Calculated properties

PBE predicts that SrCaSTe (R3m) has a formation energy from the elements of -1.88 eV per atom.
rev-vdW-DF2 gives Fe2AsI (P4mm) a formation energy from the elements of 0.02 eV per atom.
r2SCAN predicts that TaWMo$_{2}$Ge$_{4}$Si$_{4}$ (#44) (remark: doubtful: it includes the strain energy of another functional's geometry) has a formation energy from the elements of -0.20 eV per atom.
MACE-MPA-0 (machine-learned potential) predicts that Al8C4S3O (R3m) has a formation energy from the elements of -0.72 eV per atom.
PBEsol gives PtPdSi (Amm2) a formation energy from the elements of -0.72 eV per atom.
PET-OMat-S+D3(BJ) (machine-learned potential) gives a sheet of Mo2S3Se (Pm) (1 layer) a formation energy from the elements of -0.84 eV per atom.
PBE predicts that delta-gallium monoselenide (#186) (remark: doubtful: it includes the strain energy of another functional's geometry) has a formation energy from the elements of -0.58 eV per atom. Measurements on GaSe (phase not stated) find a formation enthalpy of -38 kcal/mol (298 K).
AM05 predicts that BaCuO$_{3}$ (#194) (remark: doubtful: it includes the strain energy of another functional's geometry) has a formation energy from the elements of -1.36 eV per atom.
PET-OMat-S (machine-learned potential) gives Si$_{3}$GeSn$_{2}$ (#156) a formation energy from the elements of 0.13 eV per atom.
LDA predicts that a two-dimensional (2D) nanosheet of α-tin(II) oxide (1 layer) has a formation energy from the elements of -1.38 eV per atom.
PBE predicts that rutile VO2 (P42/mnm) has a formation energy from the elements of -2.29 eV per atom. In the lab, it shows a formation enthalpy of -713 kJ/mol (tetragonal).
PBE predicts that titanium(III) nitride (remark: doubtful: it includes the strain energy of another functional's geometry) has a formation energy from the elements of -1.72 eV per atom. In the lab, it shows a formation enthalpy of -337.9 kJ/mol (fcc metal lattice, 298 K).
r2SCAN predicts that AgCuIn$_{4}$ (#97) has a formation energy from the elements of -0.01 eV per atom.
PET-OMat-S (machine-learned potential) predicts that Ag6Pb6Au2BiSb (Amm2) has a formation energy from the elements of 0.06 eV per atom.
r2SCAN predicts that TiTaSi4 (Amm2) has a formation energy from the elements of -0.41 eV per atom.
PBE predicts that Cs$_{4}$Sn$_{3}$PbI$_{12}$ (#6) has a formation energy from the elements of -1.12 eV per atom.
LDA gives Mg$_{10}$AlIn$_{3}$ (#8) (remark: doubtful: it includes the strain energy of another functional's geometry) a formation energy from the elements of -0.06 eV per atom.
LDA predicts that manganese(III) arsenate (#63) (remark: doubtful: it includes the strain energy of another functional's geometry) has a formation energy from the elements of -1.51 eV per atom.
PBE gives BaNbO$_{3}$ (#221) (remark: doubtful: it includes the strain energy of another functional's geometry) a formation energy from the elements of -2.79 eV per atom.
PBEsol gives Ta$_{5}$Nb$_{3}$C$_{2}$N$_{2}$ (#6) a formation energy from the elements of -0.80 eV per atom.
vdW-DF-C09 gives Ba$_{2}$Mg$_{4}$PbSb$_{3}$ (#115) (remark: doubtful: it includes the strain energy of another functional's geometry) a formation energy from the elements of -0.60 eV per atom.
PET-OMAD-S+D3(BJ) (machine-learned potential) gives Ga$_{4}$Al$_{2}$P$_{3}$N$_{3}$ (#21) a formation energy from the elements of -0.54 eV per atom.
r2SCAN gives HfZrTi$_{2}$Ge$_{2}$Si$_{6}$ (#5) a formation energy from the elements of -0.45 eV per atom.
r2SCAN predicts that LaSiGeNbO$_{8}$ (#119) has a formation energy from the elements of -2.75 eV per atom.
LDA predicts that a two-dimensional (2D) nanosheet of CuGaI$_{4}$ (#12) (1 layer) has a formation energy from the elements of -0.58 eV per atom.
LDA predicts that ilmenite-type magnesium metagermanate has a formation energy from the elements of -2.40 eV per atom. Measurements on MgGeO3 (phase not stated) find a formation enthalpy of -1208.3 kJ/mol, or -2.5046 eV/atom (298 K).
r2SCAN gives Pt2GeSi (Pmma) a formation energy from the elements of -0.47 eV per atom.
PBE+D3(BJ) predicts that a two-dimensional (2D) nanosheet of HfSSe (#156) (1 layer) has a formation energy from the elements of -1.42 eV per atom.
PBEsol gives Cd$_{2}$ZnSTe$_{2}$ (#156) a formation energy from the elements of -0.44 eV per atom.
PBE predicts that Ba$_{3}$Ti$_{2}$SnO$_{9}$ (#65) has a formation energy from the elements of -2.76 eV per atom.
rev-vdW-DF2 gives TiW2 (Cmmm) (remark: doubtful: it includes the strain energy of another functional's geometry) a formation energy from the elements of -0.03 eV per atom.
PBEsol predicts that Cd5HgS2Se4 (P3m1) has a formation energy from the elements of -0.50 eV per atom.